DFT results

Calculations on F6 Gd1 Rb2 [P-62m, no. 189] with DFT-r2SCAN yield an average QTAIM atomic volume of Rb of 24.0 Å3, an average QTAIM atomic volume of Gd of 13.5 Å3 and an average QTAIM atomic volume of F of 14.9 Å3.
Calculations on Cu1 Mg3 Rh2 [Cmmm, no. 65] with DFT-r2SCAN yield an average QTAIM atomic volume of Mg of 5.3 Å3, an average QTAIM atomic volume of Rh of 26.3 Å3 and an average QTAIM atomic volume of Cu of 20.2 Å3.